DFT results

We ran DFT (PBEsol) on AlGaIn6As8 [Pm, #6] and found that its density is 5.352 g/cm³, its mean distance to the nearest neighbour is 2.566 Å, its lattice constant a is 7.306 Å, its lattice constant b is 4.227 Å, its lattice constant c is 13.92 Å and its β of the conventional cell is 90.00 °.
When HfGeSiS6 [P2] is calculated with DFT (PBE), the density is 2.664 g/cm³, the mean distance to the nearest neighbour is 2.198 Å, the lattice constant a is 6.536 Å, the lattice constant b is 7.481 Å, the lattice constant c is 6.777 Å and the β of the conventional cell is 117.5 °.
When ordered Sn0.25Si0.75 [R-3m, #166] is calculated with DFT-LDA, the density is 3.711 g/cm³, the mean distance to the nearest neighbour is 2.418 Å, the lattice constant a is 8.028 Å, the lattice constant c is 9.762 Å and the mean distance from the Sn site to its 4 nearest neighbours is 2.564 Å.
We ran DFT (PBEsol) on CdHgSeTe [Amm2, #38] and found that its density is 8.146 g/cm³, its mean distance to the nearest neighbour is 2.746 Å, its lattice constant a is 5.584 Å, its lattice constant b is 5.687 Å, its lattice constant c is 6.671 Å and its mean distance from the Cd site to its first shell of neighbours is 2.654 Å.
When Ti4SSe4Te3 [Pm, #6] is calculated with rVV10, the density is 5.271 g/cm³, the mean distance to the nearest neighbour is 2.613 Å, the lattice constant a is 6.243 Å, the lattice constant b is 3.591 Å, the lattice constant c is 12.97 Å and the β of the conventional cell is 91.40 °.
When GaVP [P-62m, #189] is calculated with DFT (PBEsol), the density is 6.211 g/cm³, the mean distance to the nearest neighbour is 2.449 Å, the lattice constant a is 6.487 Å, the lattice constant c is 3.337 Å and the mean distance from the V site to its 10 nearest neighbours is 2.636 Å.
When Mg7S5Se2 [I-4m2, #119] is calculated with DFT (PBEsol), the density is 2.464 g/cm³, the mean distance to the nearest neighbour is 2.469 Å, the lattice constant a is 4.057 Å, the lattice constant c is 40.01 Å and the mean distance from the Mg site to its 4 nearest neighbours is 2.482 Å.
We ran DFT (PBEsol) on AuCoMn2Ge2 [P-6m2, #187] (remark: not the ground state) and found that its density is 10.26 g/cm³, its mean distance to the nearest neighbour is 2.456 Å, its lattice constant a is 4.211 Å, its lattice constant c is 5.388 Å and its mean distance from the Au site to its 11 nearest neighbours is 2.694 Å.
When CuAgNi4Sb2 [Pm, #6] is calculated with DFT (PBEsol), the density is 9.770 g/cm³, the mean distance to the nearest neighbour is 2.549 Å, the lattice constant a is 4.825 Å, the lattice constant b is 4.238 Å, the lattice constant c is 5.402 Å and the β of the conventional cell is 91.73 °.
When BiInPt2Y [P4/nmm, #129] is calculated with DFT (PBEsol), the density is 11.65 g/cm³, the mean distance to the nearest neighbour is 2.760 Å, the lattice constant a is 4.513 Å, the lattice constant c is 11.23 Å and the mean distance from the Bi site to its 4 nearest neighbours is 2.810 Å.
We ran DFT-LDA on TaGeC2 [P3m1] (P3m1 order with 25% unlike pairs) and found that its density is 9.085 g/cm³, its mean distance to the nearest neighbour is 1.997 Å, its lattice constant a is 3.261 Å and its lattice constant c is 22.04 Å.
When hcp Pd is calculated with DFT (r2SCAN), the density is 11.79 g/cm³, the mean distance to the nearest neighbour is 2.737 Å, the lattice constant a is 2.737 Å, the lattice constant c is 4.621 Å and the mean distance from the Pd site to its 12 nearest neighbours is 2.768 Å. Measurements on Pd (Fm-3m) find a density of 12.02 g/cm³ (at STP).
We ran DFT (PBEsol) on TiHfMn2O6 [R3, #146] and found that its density is 6.439 g/cm³, its mean distance to the nearest neighbour is 1.981 Å, its lattice constant a is 5.219 Å, its lattice constant c is 14.18 Å and its mean distance from the Hf site to its 6 nearest neighbours is 2.079 Å.
We ran DFT (r2SCAN) on AlRu3HfN3 [P-6m2, #187] and found that its density is 9.727 g/cm³, its mean distance to the nearest neighbour is 2.158 Å, its lattice constant a is 3.133 Å, its lattice constant c is 22.12 Å and its mean distance from the Ru site to its first shell of neighbours is 2.137 Å.
When MnFe2Pd3Ni6 [Pmm2] is calculated with DFT (PBEsol), the density is 9.748 g/cm³, the mean distance to the nearest neighbour is 2.543 Å, the lattice constant a is 3.612 Å, the lattice constant b is 3.624 Å, the lattice constant c is 10.91 Å and the mean distance from the Pd site to its 12 nearest neighbours is 2.562 Å.
When B2NSb [R3m, #160] is calculated with DFT (r2SCAN), the density is 5.351 g/cm³, the mean distance to the nearest neighbour is 1.787 Å, the lattice constant a is 3.252 Å, the lattice constant c is 16.00 Å and the mean distance from the N site to its 4 nearest neighbours is 1.837 Å.